Computed values

We ran rev-vdW-DF2 on one Bi atom on free-standing pristine monolayer 1H-TaS2 (remark: the same calculation in r2SCAN+rVV10 missed its lab check) and found that its binding energy at the most stable site, relative to the free atom (positive = bound) is 2.37 eV, its saddle-point energy for passing through, measured from the free-atom limit is 3.33 eV, its adsorption energy at the most stable site relative to bulk Bi, negative if more stable than the bulk is 0.41 eV and its relative energy of the pass-through transition state (zero: Bi atom in its bulk) is 6.11 eV. We ran transition-state theory on r2SCAN+rVV10 on the reaction Ru(chd)(CO)2* + H2 → Ru(chd)(CO)(H2)* + CO (with the co-reactant's H-H bond parted) on amorphous SiO2 with 4.1 OH per nm², carrying the product of Ru(chd)(CO)3 → Ru(chd)(CO)2* + CO (lateral cell area 1.45 nm², under 10 Pa of gas) (remark: not checked against measurements; a higher saddle may lie on the way; one patch of a glass that a learned potential made; the precursor's own reaction is doubtful; the slab has a lower form) and found that its log10 of the prefactor of the reaction from the adsorbed state in s⁻¹ at 250 °C is 10.3 and its log10 k_fwd (k_fwd in s⁻¹, adsorbed reactant) at 250 °C is -2.5. We ran ωB97M-V without VV10//ωB97X-D3(BJ) on gaseous SnEt (name: ethyltin) and found that its μ is 0.46 D. We ran HISS on oxygen vacancy near the a-Al2O3/a-InGaZnO4 interface (a-InGaZnO4 side, 1.6 Å from interface 2, local coordination 2 In + 2 Zn) (remark: one site in one model; one charge is only metastable; the glass itself may hold the carrier; includes a wider rearrangement of the stack; not converged with the cell's size; a lower structure may be missing; the same calculation in HSE06 missed its lab check) and found that its thermodynamic transition level ε(+2/+1) relative to the valence band maximum of amorphous InGaZnO4 is 3.93 eV. We ran PBEsol on r2SCAN+rVV10 geometries on TiO2:Zr (rutile, 1 Zr_Ti in 8 f.u.) ((110) film, 0% biaxial strain, space group C2/m, ideal rutile axes with a ≤ b) (remark: not checked against measurements; for one orientation of the dopants) and found that its site-averaged aa component of the Ti Born effective charge tensor is 5.99 e, its average Born effective charge of Ti along the b axis is 5.99 e, its mean Z*cc(Ti) is 7.37 e, its site-averaged aa component of the Zr Born effective charge tensor is 6.00 e, its average Born effective charge of Zr along the b axis is 6.00 e and its mean Z*cc(Zr) is 7.16 e. When an isolated neutral C–Cs atom pair (lowest potential curve found, separated-atom asymptote set to zero) is calculated with scalar-relativistic PBE0 (remark: not checked against measurements), the interaction potential at an internuclear distance of 0.15 Å is 10716.8 eV, the interaction potential at an internuclear distance of 0.2 Å is 6189.3 eV, the interaction potential at an internuclear distance of 0.25 Å is 3831.4 eV, the interaction potential at an internuclear distance of 0.3 Å is 2526.0 eV, the interaction potential at an internuclear distance of 0.35 Å is 1761.6 eV and the interaction potential at an internuclear distance of 0.4 Å is 1277.8 eV. We ran r²SCAN on Hf substituting for Ga (Hf_Ga) in ZB gallium arsenide (in the q = +1 charge state) (remark: such values missed their lab check, which had only other elements; one k-point can split like atoms by about 0.3 eV) and found that its initial-state Ga 2p BE shift vs. the perfect crystal (avg. of 12 atoms, 4.1 Å from defect center) is 0.29 eV. We ran r²SCAN on one impact of a neutral 15 eV He atom on bare W(100) slab (incident along the normal, on a line that passes 1.45 Å from W at the top and 1.35 Å from W 1.5 Å below the top, slab at 0 K) (remark: not checked against measurements; one trajectory, not a mean) and found that its lasting energy change (of the relaxed slab holding the He and whatever left it, at rest, over the untouched slab and the free projectile) is 6.15 eV. We ran r2SCAN ΔSCF on an In atom (neighbours O at 2.05, 2.09, 2.19, 2.19, 2.20 and 2.26 Å; nearest metal Zn at 3.03 Å) in amorphous In-Ga-Zn oxide (In:Ga:Zn = 4:1:1) (defect-free, quenched sample 3) (remark: not checked against measurements; a learned potential made the glass) and found that its In 3d core-level binding energy shift relative to the In average in the defect-free film is -0.49 eV. When substitutional Nb (Nb_Ag) in 3C-silver is calculated with r²SCAN, the local magnetic moment on the solute atom is 1.7 μB and the total magnetization change on defect formation is 2.5 μB. We ran RPBE//rev-vdW-DF2 on dissociation of adsorbed CH3C(CH)CH3 into CH3C(C)CH3* and H* on Al-terminated Al3Ti(110) (remark: not checked against measurements) and found that its energy change of the surface reaction, each species adsorbed on its own is 0.36 eV. When a Zn atom (neighbours O at 1.94, 1.99, 2.04 and 2.35 Å; nearest metal Ga at 2.96 Å; 6.34 Å from the defect) at an O vacancy holding one H (charge 0; as H on metal; the missing O was bonded to 1 In, 2 Ga and 1 Zn; nearest metals Ga at 1.8 Å, In at 2.5 Å, Ga at 2.6 Å, Zn at 2.6 Å and Zn at 3.3 Å) in low-density amorphous InGaZnO4 (5.53 g/cm³) is calculated with HSE06 on r2SCAN geometries (remark: a learned potential made the glass; it may ionize in a larger cell; this form is never the stable one in HSE06), the s-orbital spin population in the atom's PAW sphere is 0.003 electrons, the α minus β p-electron population in the atom's PAW sphere is 0.000 electrons and the spin-up minus spin-down d occupation in the atom's PAW sphere is 0.001 electrons. When the reaction CHO2* + H2O → HCOOH + OH* at a full inhibitor layer of HCOOH (bound by HCOOH + NH2* → CHO2* + NH3; 4.3 per nm²) on amorphous Si3N4 with 4.3 NH2 and 4.3 NH per nm² (1.16 nm² cell, gas at 10 Pa) is calculated with transition-state theory on r2SCAN+rVV10 (remark: this method missed its lab check on layers' densities and losses; its edge-sharing tetrahedra may be unusually reactive; one patch of a glass that a learned potential made; the slab has a lower form), the Arrhenius Ea of the reaction from the adsorbed state at 250 °C is 0.71 eV, the log10 of the prefactor of the reaction from the adsorbed state in s⁻¹ at 250 °C is 10.9, the log10 k_fwd (k_fwd in s⁻¹, adsorbed reactant) at 250 °C is 4.1, the log10 kr (reverse reaction, kr in s⁻¹) at 250 °C is 8.0 and the log10 of the reaction probability at 250 °C is -7.0. We ran r²SCAN on the vacancy-C pair (V_B–C_B) in zinc-blende boron nitride (lowest formation energy configuration for each q) (remark: not checked against measurements) and found that its Ω_rel for q = -1 with EF at the valence-band maximum is 0.3 Å3, its ΔV_rel (q = -1, EF = EC) is -0.2 Å3, its lower bound over defect orientations of the formation energy change per unit tensile biaxial strain in the (001) plane, charge -1, Fermi level at VBM is -72 meV/%, its (dE_f/dε_∥)_max over orientations, (001) biaxial strain, tension positive, q = -1, EF = E_VBM is 17 meV/%, its rate of change of the formation energy with uniaxial-stress tensile strain along [110], q = -1, Fermi energy at the valence band edge, lowest value over orientations is -38 meV/% and its maximum strain derivative of the defect formation energy over orientations, uniaxial tension along [110], charge state -1, Fermi level at the VBM is 38 meV/%. We ran binary-encounter-Bethe (BEB) theory on Hartree-Fock orbitals with an ωB97M-V threshold on gaseous ZrCl(NH2) (name: amidochlorozirconium) (remark: not checked against measurements; Hartree-Fock's electronic state may differ from DFT's; a ground state's spin is unsure) and found that its 50 eV total electron ionisation (EI) cross-section is 10.7 Å², its 70 eV total electron ionisation (EI) cross-section is 11.0 Å², its 100 eV total electron ionisation (EI) cross-section is 10.4 Å², its 200 eV total electron ionisation (EI) cross-section is 8.09 Å², its 500 eV total electron ionisation (EI) cross-section is 4.67 Å² and its 1000 eV total electron ionisation (EI) cross-section is 2.81 Å². We ran r2SCAN+rVV10 on AlHMe2 adsorbed on hydroxylated monoclinic HfO2(-111), with 2.3 terminal OH and 2.3 bridging OH per nm² (molecular adsorption, coverage 0.76 nm⁻²) (remark: a bond of the surface opens) and found that its Bader charge on the adsorbate (net, positive for electron loss) is 0.23 e and its vacuum level shift ΔE_vac due to adsorption is 0.17 eV. When Pca2₁ ZrO2 with Ga on 6.25% and Nb on 6.25% of the cation sites (fully relaxed, single Zr28Ga2Nb2O64 SQS) is calculated with GGA-PBEsol, the average low-frequency dielectric constant at constant strain is 27.8, the static relative permittivity εr along the long axis a at constant strain is 22.6, the static dielectric tensor component ε22 at constant strain is 30.7 and the static k value along the polar c axis at fixed strain is 30.2. We ran r2SCAN+rVV10 with PBEsol's Born charges and ε∞ on perovskite PbTiO3 ((001) film at +1% biaxial strain, space group Amm2, pseudocubic axes a ≤ b, single domain at 0 K and fixed strain) (remark: this method missed its lab check; the cell is polar, so this may be a frozen ferroelectric's response) and found that its cross-plane relative permittivity εr from the D–E chord between ±1 MV/cm is 172, its induced out-of-plane polarisation at a field of 1 MV/cm is 15.15 μC cm⁻² and its volumetric energy storage density (ESD) at 1 MV/cm applied across the film thickness is 7.34 J/cm³. We ran r²SCAN on Rh (rhodium) in Fm-3m (under isotropic tensile stress) (remark: run without spin, though a magnetic state lies lower at the highest stress; past the first instability in r2SCAN) and found that its ΔV/V0 at an average linear strain of 10% is 33.1 %, its ΔV/V0 at an average linear strain of 12% is 40.5 %, its ΔV/V0 at an average linear strain of 14% is 48.2 %, its ΔV/V0 at an average linear strain of 16% is 56.1 % and its ΔV/V0 at an average linear strain of 18% is 64.3 %. When dissociation of adsorbed CH3CHCH2 into CH3CHCH* and H* on Si-terminated TaSi2(10-12) is calculated with optB88-vdW//rev-vdW-DF2 (remark: not checked against measurements), the energy change of the surface reaction, each species adsorbed on its own is -0.14 eV. We ran transition-state theory on RPBE//r2SCAN+rVV10 on the etch step *Ti + *NH2 + HF(g) → *Ti-F + NH3(g) (HF turning NH2 into NH3; once the site has reacted with 1 HF) on TiN(111), with a full layer of NH in the places of the next N (in-plane supercell area: 0.93 nm2) (remark: not checked against measurements; the products lie above the transition state) and found that its log10 of the rate per empty site in s⁻¹ for gas-phase reactant at 1 Torr crossing the barrier at 25 °C is -0.5, its log10 of the rate per empty site in s⁻¹ for gas-phase reactant at 1 Torr crossing the barrier at 250 °C is 0.7, its log10 of the rate per empty site in s⁻¹ for gas-phase reactant at 1 Torr crossing the barrier at 600 °C is 1.4, its log10 of the rate constant (s⁻¹) from the adsorbed state at 25 °C is 5.6 and its log10 of the rate constant (s⁻¹) from the adsorbed state at 250 °C is 8.2. We ran ωB97M-V//r2SCAN+rVV10 on CH3COOH* on bare In0.5Ga0.5As(110) (molecular adsorption, coverage 0.69 nm⁻²) (remark: the same calculation in r2SCAN+rVV10 missed its lab check; the alloy is an ordered stand-in) and found that its energy of adsorption, negative when adsorption is favorable is -1.06 eV. When the reactant complex of the gas-phase ligand exchange Ru(EtCp)(dmpd) + Al(CH3)3 → Ru(dmpd)(CH3) + Al(EtCp)(CH3)2 (singlet; dmpd: 2,4-dimethylpentadienyl) is calculated with ωB97M-V//ωB97X-D3(BJ) (remark: not checked against measurements), the enthalpy relative to the separated reactants at 298 K is -54.2 kJ/mol. We ran B3LYP-D4/C-PCM with no outer waters on aqueous [W(OH)3(H2O)3]⁺ (distorted octahedral, triplet) and found that its bond length r(O-H) at the H bearing the most positive charge is 0.974 Å, its zero-point vibrational energy is 299.5 kJ/mol and its co-ordination number of the tungsten centre is 6. When interstitial Mg in Ta3N5 in Cmcm (with chemical potentials relative to the elements of -1.96 eV for Mg) is calculated with r2SCAN with HSE06 band edges (remark: a lower state may be missing; not checked against measurements), the E_f(q = +2, EF = E_VBM) is -2.77 eV and the E_form (EF at midgap) is -0.50 eV. We ran r2SCAN+rVV10 on a surface Si atom (bonded to 4 Ni and Si, and to O of the adsorbate; 0.1 Å above the adsorbate-free surface's top heavy atom) beside intact adsorbed O2 on clean (010)-oriented NiSi surface (Pnma convention, b shorter than a and c) (adsorbed at a surface density of 0.89 × 10¹⁴ per cm²) (remark: the thin slab distorts; the surface is metastable, as it has a lower form; at best metastable, as a reacted form is lower) and found that its length of the shortest silicon–nickel bond is 2.29 Å, its d_max(Si–Ni) is 2.41 Å, its Si-Si bond distance is 2.49 Å and its length of the Si-O bond to the adsorbed species is 1.69 Å. We ran GGA-PBEsol on Hf0.5Zr0.5O2 (polar orthorhombic, No. 29) doped with Gd on 3.12% of cation sites and F on 1.56% of anion sites (σ = 0, Zr16Hf15GdO63F SQS (one configuration), monodomain, direction 1 = longest axis, direction 3 = +P defined from the fluorite structure) (remark: not checked against measurements) and found that its piezoelectric stress constant e33 is -1.43 C/m², its piezoelectric stress constant e31 is -1.53 C/m², its piezoelectric stress constant e32 is -1.58 C/m², its piezoelectric stress constant e15 is -0.24 C/m² and its piezoelectric stress constant e24 is 0.72 C/m². We ran GGA-PBEsol on a Pt vacancy in a stack of amorphous HfO2 between Pt(111) electrodes (site in the electrode's interface layer (interface 1), CN(O) = 1, CN(Pt) = 9, 9.9×10¹³ cm⁻²) (remark: one site in one model; not checked against measurements) and found that its formation energy at the electrode's Fermi level (against fcc Pt) is 1.06 eV. When 2H-WSe2 (P63/mmc) with Ta on 3.12% of the W sites (5.0×10²⁰ cm⁻³) (bulk layered crystal, periodic array of neutral dopants, at the undoped r2SCAN+rVV10 lattice, no spin-orbit coupling) is calculated with LAK on r2SCAN+rVV10 geometries (remark: not checked against measurements), the impurity scattering potential for holes (rms matrix element times cell volume) at q = 0.95 Å⁻¹ and 0.27 eV from the valence band edge is 45 eV Å³. We ran PBEsol (partly with r2SCAN force constants) + T-matrix and Boltzmann transport on P substituting for Al (P_Al) in zinc-blende aluminum arsenide in F-43m (q = +2, without phonon-carrier scattering) (remark: the same calculation in r2SCAN missed its lab check on dopants that give free carriers; the defect's scattering is probably a little low) and found that its κ_lat(300 K) at a defect concentration of 1×10¹⁷ cm⁻³ is 70.5 W m⁻¹ K⁻¹, its lattice thermal conductivity (LTC) with 1 × 10^18 defects/cm^3 at room temperature is 70.0 W m⁻¹ K⁻¹, its kL (300 K, defect conc. 1e19 cm⁻³) is 65.9 W m⁻¹ K⁻¹, its κL at room temperature with 1 × 10²⁰ defects/cm³ is 46.3 W m⁻¹ K⁻¹ and its κL at room temperature with 1 × 10²¹ defects/cm³ is 21.3 W m⁻¹ K⁻¹. When interstitial F in non-crystalline In-Ga oxide of metal ratio In:Ga = 2:1 (site of a threefold-coordinated fluoride anion at charge -1, F–In distances of 2.13, 2.25 and 2.45 Å, Fermi energy at the conduction band edge, with respect to ½F2) is calculated with HSE (remark: a learned potential made the glass; not checked against measurements; one site in one model), the defect formation energy, q = -1 is -2.87 eV. When an O atom (bonded to 2 In and 1 Ga; 3.82 Å from the defect) at interstitial H (charge -1; as a hydroxyl; nearest metals Ga at 2.7 Å, In at 2.7 Å, In at 2.8 Å, In at 2.9 Å and In at 3.1 Å) in amorphous multicomponent oxide with In, Ga and Zn cations in a mole ratio of 2:2:1 is calculated with r²SCAN (remark: such values missed their lab check; a learned potential made the glass; metals trap two of the electrons, and in HSE06 such forms are almost never as stable as charge +1), the ¹⁷O QCC (C_Q) is 3.52 MHz and the EFG tensor asymmetry is 0.78.